DFT results

Within r²SCAN, ZnBe3O4 (Pmn21) is found to have a formation energy of -2.60 eV/atom. the β-(Al0.125Ga0.875)2O3/β-AlIn0.5Ga0.5O3 interface, strained to β-Ga2O3 (001) was studied in a dielectric-dependent hybrid + spin-orbit coupling (remark: this method failed a lab check: barrier for holes), where its hole barrier from the first layer into the second equals -0.0639 eV. a Cu2O (110) [Pn-3m]/ZnIn2Te4 (100) [I-4] stack was studied in r²SCAN+rVV10, where its work of separation equals 0.827 J/m², its shortest distance across equals 2.44 Å and its interface dipole equals -0.953 eV. a RuB2 (001) [Pmmn]/BaZrO3 (100) [Pm-3m] stack was studied in r²SCAN+rVV10 (remark: this method failed a lab check: work of separation), where its work of separation equals 2.18 J/m². a NiSb (10-11) [P63/mmc]/SrS (100) [Fm-3m] stack was studied in r²SCAN+rVV10 (remark: this method failed a lab check: work of separation), where its work of separation equals 1.00 J/m². Within r²SCAN+rVV10, Fm-3m TaN(100) on Ia-3 Sc2O3(100) (remark: this method failed a lab check: work of separation) is found to have a work of separation of 1.35 J/m². BeGeN2 (P41212) was studied in r²SCAN, where its magnetic moment equals 0.00 μB/atom. an Ir (111) [Fm-3m]/PbTe (100) [Fm-3m] stack was studied in r²SCAN+rVV10, where its shortest distance across equals 2.63 Å and its interface dipole equals 1.69 eV. Within r²SCAN+rVV10 with HSE06 band edges, the KCl (100) [Fm-3m]/Ge2Sb2Te5 (0001) [P-3m1] heterojunction is found to have a valence offset (film less substrate) of -2.70 eV and a conduction offset (film less substrate) of 3.56 eV. Within r²SCAN, the a-Be2Ta2O7/GaN interface (remark: a learned potential made the glass) is found to have an insulator density of 5.76 g/cm³ and an insulator's optical permittivity of 3.47. CaSe (100) [Fm-3m] contacted by TbAs (100) [Fm-3m] was studied in r²SCAN+rVV10 with HSE06 band edges (remark: this method failed a lab check: a barrier's change between two metals on one substrate; 4f levels left out), where its electron barrier equals 1.23 eV and its hole barrier equals 1.61 eV. Within r²SCAN+rVV10, an Ag (111) [Fm-3m]/Ru7B3 (0001) [P63mc] stack is found to have a work of separation of 3.08 J/m², a shortest distance across of 2.67 Å and a contact potential of -0.0863 eV. a GaP (110) [F-43m]/MoS2 (0001) [P63/mmc] stack was studied in r²SCAN+rVV10, where its work of separation equals 0.265 J/m², its shortest distance across equals 3.37 Å and its interface dipole equals -0.0801 eV. Within r²SCAN+rVV10, a V3Sn (110) [Pm-3n]/KTaO3 (110) [Pm-3m] stack (remark: this method failed a lab check: work of separation) is found to have a work of separation of 2.31 J/m². Zn2SnO4 (P4122) (no spin) was studied in r²SCAN, where its density equals 6.41 g/cm³ and its cohesive energy equals 4.21 eV/atom. Experimentally, Zn2SnO4 (spinel, Fd-3m) has a density of 6.393 g/cm³ (X-ray density). Within r²SCAN+rVV10, Fm-3m Cu(110) on Fm-3m SrO(100), fit 2 (remark: this method failed a lab check: work of separation) is found to have a work of separation of 1.42 J/m². Within r²SCAN+rVV10, a MgO (100) [Fm-3m]/CsAgO (110) [I4/m] stack is found to have a work of separation of 0.391 J/m², a shortest distance across of 2.28 Å and an interface dipole of 1.81 eV. Mg2SnO4 (P4122) was studied in r²SCAN, where its formation energy equals -2.51 eV/atom. a Ni3C (01-12) [R-3c]/GeO2 (100) [P42/mnm] stack was studied in r²SCAN+rVV10 (remark: this method failed a lab check: work of separation), where its work of separation equals 1.61 J/m². Within r²SCAN+rVV10 with HSE06 band edges, the CuCl (110) [F-43m]/Ca2Al2O5 (010) [Ima2] heterojunction is found to have a valence offset (film less substrate) of 2.07 eV and a conduction offset (film less substrate) of -0.858 eV. Within GGA-PBEsol, the (10-10) surface of Y3Zr3NiSb2 (P-62m) (no spin) is found to have a surface energy of 1.24 J/m2. Within r²SCAN, TaNiAl (Cmcm) is found to have a density of 10.67 g/cm³ and a states at Fermi level of 0.617 per eV per atom. Cl solute in Cu at 500 K was studied in r²SCAN, where its free energy of segregation to grain boundaries equals -1.10 eV, its segregation energy at the deepest site equals -1.34 eV and its volume added per dissolved atom equals 8.57 Å³. Within r²SCAN+rVV10 with HSE06 band edges, the MgF2 (101) [P42/mnm]/GeSe (100) [Pnma] heterojunction, coincidence cell 2 is found to have a valence offset (film less substrate) of -5.94 eV and a conduction offset (film less substrate) of 2.36 eV.